{"formula": "monoclinic Zr2WCo3AlGe2", "sg": "#6", "xc": "DFT (PBEsol)", "formation energy [eV per atom]": -0.42}
{"formula": "cubic TiRhCu4", "sg": "#216", "xc": "SevenNet-l3i5 (machine-learned potential)", "V/N [Å^3/atom]": 12.8}
{"formula": "rhombohedral ordered Ba3Mo0.5W0.5O6", "sg": "#148", "case": "(10-10) plane strained biaxially by -1%", "xc": "TPSS", "theoretical minimum vertical band gap [eV]": 2.826}
{"formula": "monoclinic RbKS5", "sg": "#8", "xc": "vdW-DF-C09", "hole eff. mass (directional harmonic avg.) [mₑ]": 1.011}
{"formula": "trigonal W2SnS6", "sg": "#156", "case": "-3% equibiaxial strain in (0001), other strain components zero", "xc": "r2SCAN+D3(BJ)", "remark": "doubtful: the gap is so narrow that the bands may be crossed or inverted", "theoretical minimum vertical band gap [eV]": 1.189}
{"formula": "GeC", "sg": "P3m1", "case": "at 4 GPa", "xc": "HISS", "theoretical minimum vertical band gap [eV]": 4.955}
{"formula": "Y3Ir3Sn", "sg": "Cmcm", "case": "on the lattice of Y3Co3Sn", "xc": "HSE06 hybrid DFT", "theoretical band gap [eV]": 0.00}
{"formula": "trigonal La3YSc2O9", "sg": "#156", "xc": "DFT (PBEsol)", "remark": "doubtful", "hole eff. mass (directional harmonic avg.) [mₑ]": 6.216}